Simulation summary

| compound | space group | theory | volume [Å³/atom] |
|---|---|---|---|
| HfCu2 | P6/mmm | PET-MAD-S 1.6 (machine-learned potential) | 14.8 |